Calculated properties

N on O's site in a stack of monoclinic HfO2(010) between TiN(001) electrodes with 7.5 more O per nm² (1.5 Å from the electrode's outer plane at interface 1, at a site bonded to 1 Hf + 1 Ti, 9.4×10¹³ per cm²) was studied in GGA-PBEsol (remark: one site in one model; includes a wider rearrangement of the stack; only its sign was checked against measurements), where its change in n-type Schottky barrier height, ΔSBH_n (positive with rising EWF) equals 0.05 eV.